Formula; System; Functional; Remark; ²⁹Si isotropic hyperfine coupling constant [MHz]; Anisotropic HF interaction constant b for ²⁹Si (defined by A∥ = a + 2b) [MHz]
silicon; Pt–H complex (Pt_Si–H_i), charge 0, spin 1/2, about Cs symmetry, nucleus: Si with 3 Si at 2.35 to 2.37 Å and 1 Pt at 2.38 Å, 2.38 Å from the atom with the most spin; r²SCAN on HSE06 geometries; the isotropic part lacks core polarization; 17.7; -0.46
4H-silicon carbide; Fe substitutional on Si (Fe_Si), 4H polytype, charge -2, spin 2, on the hexagonal site of Si, about Cs symmetry, nucleus: Si with 4 C at 1.82 to 1.91 Å, 3.07 Å from the atom with the most spin, mean of 2 alike, the lower in isotropic coupling's size of 2 such; DD-PBE0 on HSE06 geometries; "sensitive to the k-mesh; the isotropic part lacks core polarization"; -2.77; -0.46
beta-silicon nitride; Al–O complex (Al_Si–O_i), charge +1, spin 1, about C1 symmetry, nucleus: Si with 4 N at 1.71 to 1.78 Å, 1.78 Å from the atom with the most spin; HSE; the isotropic part lacks core polarization; 11.8; -0.19